Simulation summary

According to HSE06 ΔSCF on r2SCAN+rVV10 geometries, a C atom (in a molecule with no bond to the surface; bonded to 2 H, N and C; one of 4 alike) of intact adsorbed Zr(NEtMe)4 on α-cristobalite SiO$_2$(101) surface with 2.4 OSi(CH3)3 and 2.4 OH groups per nm² (coverage = 0.61/nm2) (remark: its lab check passed, but had no case like this; one of several forms of this termination) has a binding energy E$_b$ of the carbon 1s level with respect to the vacuum level of the surface without adsorbates (calibrated to one measured line) of 290.22 eV.